First-principles data

r2SCAN run on dangling bond on a Ga atom back-bonded to two As and one O, near the interface between Al2O3 and In0.5Ga0.5As(001) terminated by cations, 0.5 Å into the In0.5Ga0.5As from interface 1, the upper cation-terminated (001) face of In0.5Ga0.5As against Al2O3, total charge 0, reaction: Ga• + H2O → Ga-OH + H (remark: one path at one site in one model; the released atom ends up bonded, not free; not checked against measurements) finished: energy of the transition state relative to the neutral dangling bond alone and H2O in the gas = 0.42 eV
LC-ωPBE run on Si dangling bond bonded to two Si atoms and one O atom near the SiO2/strained Si0.75Ge0.25(001) interface, Si0.75Ge0.25 at the in-plane lattice constant of Si, 0.7 Å into the Si0.75Ge0.25 from interface 2, total charge 0, reaction: Si• + H2O → Si-OH + H (remark: one path at one site in one model; the released atom ends up bonded, not free; an end point may not be fully relaxed; more than one step, with one saddle converged; not checked against measurements) finished: energy of the transition state relative to the neutral dangling bond alone and H2O in the gas = 1.24 eV
r2SCAN+rVV10 run on gallium dangling bond back-bonded to three nitrogen atoms near the interface of SiO2 on polar GaN faces, 0.7 Å into the GaN from interface 1, the Ga face, (0001), of GaN against SiO2, total charge 0, reaction: Ga• + H2O → Ga-OH + H (remark: one path at one site in one model; the released atom ends up bonded, not free; more than one step, with one saddle converged; not checked against measurements) finished: energy of the transition state relative to the neutral dangling bond alone and H2O in the gas = -0.02 eV